Calculated properties

At the MS0 level, Al4Se3S2 (C2/m) shows a calculated electronic band gap of 0.00 eV.

According to HSE03, Cr substituting for In in Pd3In (Pm-3m) (1 in 8) has a near-Fermi-level density of states (DOS, window half-width ≈ 0.4 eV) of 0.596 states/eV per atom, a near-E<sub>F</sub> spin polarization of 8.37 % and a largest on-site spin moment of 3.762 Bohr magnetons.

According to PBEsol, a (11-20) film of SrCuAs (about 8 Å thick (on the ordered crystal's own axes)) has an EA of 3.06 eV.

At the HSE06 level, a neutral K self-interstitial in potassium copper selenide KCu<sub>3</sub>Se<sub>2</sub> (C2/m) (36-atom host supercell) shows a calculated largest energy gap near the Fermi level of 1.000 eV and a calculated gap between the highest occupied and lowest unoccupied levels of 0.000 eV.